{"compound": "AgCdVO4", "space_group": "Cmcm", "method": "the Bethe-Salpeter equation (on r²SCAN's bands)", "BSE-calculated electron–hole binding energy of the lowest-lying spin-singlet exciton [eV]": 0.791, "energy separation from S1 to the first bright excitonic state [meV]": 118, "total oscillator strength f_tot of the first bright exciton [per nm³]": 0.76, "f_osc (first bright exciton, optimal polarization) [per nm³]": 2.3, "ΔEST [meV]": 89.3}
{"compound": "monoclinic HgH2PO4", "space_group": "P2_1/c, monoclinic", "method": "the Bethe-Salpeter equation (on r²SCAN's bands)", "BSE-calculated electron–hole binding energy of the lowest-lying spin-singlet exciton [eV]": 1.105, "energy separation from S1 to the first bright excitonic state [meV]": 0.000, "offset above S1 of the lowest singlet exciton that is not optically dark [meV]": 0.000, "total oscillator strength f_tot of the first bright exciton [per nm³]": 0.30, "f_osc (first bright exciton, optimal polarization) [per nm³]": 0.9, "ΔEST [meV]": 837.6}
{"compound": "Rb2K2Nb2O7", "space_group": "P-3m1", "system": "gap: G0W0", "method": "the Bethe-Salpeter equation (on r²SCAN's bands)", "BSE-calculated electron–hole binding energy of the lowest-lying spin-singlet exciton [eV]": 0.974, "energy separation from S1 to the first bright excitonic state [meV]": 200, "offset above S1 of the lowest singlet exciton that is not optically dark [meV]": 0.000, "total oscillator strength f_tot of the first bright exciton [per nm³]": 0.23, "f_osc (first bright exciton, optimal polarization) [per nm³]": 0.7, "ΔEST [meV]": 250.9}
{"compound": "tetragonal lithium aluminum nitride (Li3AlN2)", "space_group": "I-42d, tetragonal", "method": "the Bethe-Salpeter equation (on r²SCAN's bands)", "BSE-calculated electron–hole binding energy of the lowest-lying spin-singlet exciton [eV]": 0.251}
{"compound": "CaMgAs2O7", "space_group": "C2", "system": "gap: G0W0", "method": "the Bethe-Salpeter equation (on r²SCAN's bands)", "BSE-calculated electron–hole binding energy of the lowest-lying spin-singlet exciton [eV]": 0.842, "energy separation from S1 to the first bright excitonic state [meV]": 0.000, "offset above S1 of the lowest singlet exciton that is not optically dark [meV]": 0.000, "total oscillator strength f_tot of the first bright exciton [per nm³]": 0.59, "f_osc (first bright exciton, optimal polarization) [per nm³]": 1.8, "ΔEST [meV]": 441.7}
{"compound": "cubic rubidium niobium chloride RbNbCl6", "space_group": "F-43m, cubic", "method": "the Bethe-Salpeter equation (on r²SCAN's bands)", "BSE-calculated electron–hole binding energy of the lowest-lying spin-singlet exciton [eV]": 1.822, "energy separation from S1 to the first bright excitonic state [meV]": 619, "total oscillator strength f_tot of the first bright exciton [per nm³]": 0.79, "ΔEST [meV]": 279.8}
{"compound": "NH4Br", "space_group": "P-43m", "method": "the Bethe-Salpeter equation (on r²SCAN's bands)", "BSE-calculated electron–hole binding energy of the lowest-lying spin-singlet exciton [eV]": 0.553, "energy separation from S1 to the first bright excitonic state [meV]": 0.000, "total oscillator strength f_tot of the first bright exciton [per nm³]": 6.73}
{"compound": "orthorhombic cesium palladium bromide CsPdBr3", "space_group": "Immm, orthorhombic", "method": "the Bethe-Salpeter equation (on r²SCAN's bands)", "BSE-calculated electron–hole binding energy of the lowest-lying spin-singlet exciton [eV]": 1.625, "ΔEST [meV]": 512.7}
{"compound": "orthorhombic Si(NH2)F3", "space_group": "C222_1, orthorhombic", "system": "gap: G0W0", "method": "the Bethe-Salpeter equation (on r²SCAN's bands)", "BSE-calculated electron–hole binding energy of the lowest-lying spin-singlet exciton [eV]": 1.208, "energy separation from S1 to the first bright excitonic state [meV]": 0.000, "offset above S1 of the lowest singlet exciton that is not optically dark [meV]": 0.000, "total oscillator strength f_tot of the first bright exciton [per nm³]": 1.33, "f_osc (first bright exciton, optimal polarization) [per nm³]": 4.0, "ΔEST [meV]": 169.9}
{"compound": "rhombohedral potassium hafnium selenide K2HfSe3", "space_group": "R-3, rhombohedral", "system": "gap: G0W0", "method": "the Bethe-Salpeter equation (on r²SCAN's bands)", "BSE-calculated electron–hole binding energy of the lowest-lying spin-singlet exciton [eV]": 0.440, "offset of the lowest optically bright exciton above S1 [meV]": 0.000, "offset above S1 of the lowest singlet exciton that is not optically dark [meV]": 0.000, "total oscillator strength f_tot of the first bright exciton [per nm³]": 2.26, "f_osc (first bright exciton, optimal polarization) [per nm³]": 3.4}
{"compound": "tetragonal Na2BaH3Br", "space_group": "I4mm, tetragonal", "method": "the Bethe-Salpeter equation (on r²SCAN's bands)", "BSE-calculated electron–hole binding energy of the lowest-lying spin-singlet exciton [eV]": 0.775, "energy separation from S1 to the first bright excitonic state [meV]": 0.000, "total oscillator strength f_tot of the first bright exciton [per nm³]": 2.53, "f_osc (first bright exciton, optimal polarization) [per nm³]": 3.8, "ΔEST [meV]": 246.8}
{"compound": "rhombohedral CsTaB6O12", "space_group": "R-3, rhombohedral", "system": "gap: G0W0", "method": "the Bethe-Salpeter equation (on r²SCAN's bands)", "BSE-calculated electron–hole binding energy of the lowest-lying spin-singlet exciton [eV]": 2.209, "energy separation from S1 to the first bright excitonic state [meV]": 159, "offset above S1 of the lowest singlet exciton that is not optically dark [meV]": 159, "total oscillator strength f_tot of the first bright exciton [per nm³]": 0.19, "f_osc (first bright exciton, optimal polarization) [per nm³]": 0.3, "ΔEST [meV]": 202.8}
{"compound": "monoclinic Sb2O2ClF", "space_group": "Cm, monoclinic", "method": "the Bethe-Salpeter equation (on r²SCAN's bands)", "BSE-calculated electron–hole binding energy of the lowest-lying spin-singlet exciton [eV]": 0.423, "energy separation from S1 to the first bright excitonic state [meV]": 0.000, "ΔEST [meV]": 778.6}
{"compound": "NH4CuCl2", "space_group": "I-4", "method": "the Bethe-Salpeter equation (on r²SCAN's bands)", "BSE-calculated electron–hole binding energy of the lowest-lying spin-singlet exciton [eV]": 0.614, "energy separation from S1 to the first bright excitonic state [meV]": 0.000, "total oscillator strength f_tot of the first bright exciton [per nm³]": 0.59, "ΔEST [meV]": 167.4}
{"compound": "monoclinic Li3Ge4Cl11", "space_group": "C2, monoclinic", "method": "the Bethe-Salpeter equation (on r²SCAN's bands)", "BSE-calculated electron–hole binding energy of the lowest-lying spin-singlet exciton [eV]": 0.655, "energy separation from S1 to the first bright excitonic state [meV]": 0.000, "offset above S1 of the lowest singlet exciton that is not optically dark [meV]": 0.000, "total oscillator strength f_tot of the first bright exciton [per nm³]": 3.38, "f_osc (first bright exciton, optimal polarization) [per nm³]": 10.1, "ΔEST [meV]": 439.2}
{"compound": "orthorhombic GaOF", "space_group": "Pnma, orthorhombic", "method": "the Bethe-Salpeter equation (on r²SCAN's bands)", "BSE-calculated electron–hole binding energy of the lowest-lying spin-singlet exciton [eV]": 0.572, "energy separation from S1 to the first bright excitonic state [meV]": 70, "total oscillator strength f_tot of the first bright exciton [per nm³]": 0.53, "ΔEST [meV]": 116.6}
{"compound": "tetragonal rubidium gold chloride Rb2AuCl", "space_group": "P4/mmm, tetragonal", "method": "the Bethe-Salpeter equation (on r²SCAN's bands)", "BSE-calculated electron–hole binding energy of the lowest-lying spin-singlet exciton [eV]": 0.368, "energy separation from S1 to the first bright excitonic state [meV]": 0.000, "total oscillator strength f_tot of the first bright exciton [per nm³]": 1.45, "f_osc (first bright exciton, optimal polarization) [per nm³]": 4.3}
{"compound": "orthorhombic potassium copper oxide KCuO", "space_group": "Pnma, orthorhombic", "method": "the Bethe-Salpeter equation (on r²SCAN's bands)", "BSE-calculated electron–hole binding energy of the lowest-lying spin-singlet exciton [eV]": 0.827, "energy separation from S1 to the first bright excitonic state [meV]": 187, "total oscillator strength f_tot of the first bright exciton [per nm³]": 0.57, "f_osc (first bright exciton, optimal polarization) [per nm³]": 1.7, "ΔEST [meV]": 233.8}
{"compound": "orthorhombic antimony trifluoride (SbF3)", "space_group": "Imm2, orthorhombic", "method": "the Bethe-Salpeter equation (on r²SCAN's bands)", "BSE-calculated electron–hole binding energy of the lowest-lying spin-singlet exciton [eV]": 1.567, "energy separation from S1 to the first bright excitonic state [meV]": 0.000, "total oscillator strength f_tot of the first bright exciton [per nm³]": 7.58, "f_osc (first bright exciton, optimal polarization) [per nm³]": 22.7, "ΔEST [meV]": 1542.4}
{"compound": "tetragonal KScOF2", "space_group": "P4/mmm, tetragonal", "method": "the Bethe-Salpeter equation (on r²SCAN's bands)", "BSE-calculated electron–hole binding energy of the lowest-lying spin-singlet exciton [eV]": 1.519, "energy separation from S1 to the first bright excitonic state [meV]": 114, "offset above S1 of the lowest singlet exciton that is not optically dark [meV]": 114, "total oscillator strength f_tot of the first bright exciton [per nm³]": 0.14, "f_osc (first bright exciton, optimal polarization) [per nm³]": 0.2, "ΔEST [meV]": 46.5}
{"compound": "trigonal KNaSO4", "space_group": "P3m1, trigonal", "method": "the Bethe-Salpeter equation (on r²SCAN's bands)", "BSE-calculated electron–hole binding energy of the lowest-lying spin-singlet exciton [eV]": 1.382, "offset above S1 of the lowest singlet exciton that is not optically dark [meV]": 73, "ΔEST [meV]": 223.6}
{"compound": "rhombohedral Li4AlH3O2", "space_group": "R-3m, rhombohedral", "method": "the Bethe-Salpeter equation (on r²SCAN's bands)", "BSE-calculated electron–hole binding energy of the lowest-lying spin-singlet exciton [eV]": 0.762, "energy separation from S1 to the first bright excitonic state [meV]": 0.000, "total oscillator strength f_tot of the first bright exciton [per nm³]": 11.58}
{"compound": "Dion–Jacobson layered perovskite RbSr2Ta3O10", "method": "the Bethe-Salpeter equation (on r²SCAN's bands)", "BSE-calculated electron–hole binding energy of the lowest-lying spin-singlet exciton [eV]": 0.475, "ΔEST [meV]": 3.5}
{"compound": "Si2ON2", "space_group": "Cmc21", "system": "gap: HSE06", "method": "the Bethe-Salpeter equation (on r²SCAN's bands)", "BSE-calculated electron–hole binding energy of the lowest-lying spin-singlet exciton [eV]": 0.550, "ΔEST [meV]": 109.7}